First-principles data

According to HSE06 on r2SCAN geometries, a Zn atom (bonded to 4 O; to 5 O without the defect; 3.08 Å from the defect) at an O vacancy holding one H (charge -1; as H on metal; the missing O was bonded to 1 Ga and 3 Zn; nearest metals Zn at 1.7 Å, Ga at 1.8 Å, Zn at 2.1 Å, Zn at 2.1 Å and Ga at 3.4 Å) in amorphous 1:3:6 indium-gallium-zinc oxide (remark: such values missed their lab check; a learned potential made the glass; it may ionize in a larger cell; metals trap two of the electrons, and in HSE06 such forms are almost never as stable as charge +1) has a ⁶⁷Zn quadrupolar coupling constant C_Q of 22.5 MHz.
According to HSE06+D3(BJ)//r2SCAN+rVV10, a single Ru adatom on α-cristobalite SiO2(101) with 2.4 OSiMe3 and 2.4 OH per nm² (unreacted with the surface) (remark: the same calculation in r2SCAN+rVV10 missed its lab check; rests on an intact structure that is metastable against reacting with the surface) has a binding energy relative to the free atom (positive = bound) of 0.74 eV.
At the ωB97X-D3(BJ) level, the post-reaction complex of the gas-phase protolysis SiH$_{3}$N(CH$_{3}$)$_{2}$ + H$_{2}$O$_{2}$ → SiH$_{3}$OOH + HN(CH$_{3}$)$_{2}$ (singlet) shows a Si-N bond length (bond that breaks during the reaction) of 4.12 Å, a Mayer bond order of the Si–N bond broken in the reaction of 0.00, a H-O bond length (bond that breaks during the reaction) of 3.84 Å, a Mayer bond order of the H–O bond broken in the reaction of 0.00, a Si–O separation for the bond created by the reaction of 1.67 Å and a Si-O MBO (bond formed on reaction) of 1.18.
At the r2SCAN-D4/SMD//B3LYP-D4 level, Ti-O bond breaking by H2O in the water-solvated Ti(OH)$_{3}$-OTi(OH)$_{3}$ cluster model of TiO$_{2}$ (4 further explicit waters, in pure water, hydrolysis) (remark: this method missed its lab check; the change with temperature is unreliable; the metal has fewer neighbors than in many solids, so may react far more easily than its film; the metal may hold too few waters; ωB97M-V's barriers on metals are below measured ones; forms with a further bridge, which can be much lower, were left out) shows a log10(k$_{Eyring}$/s⁻¹) per bond at 80 °C in pure water of 5.4 and a log10(k$_{Eyring}$/s⁻¹) per bond at 160 °C in pure water of 4.6.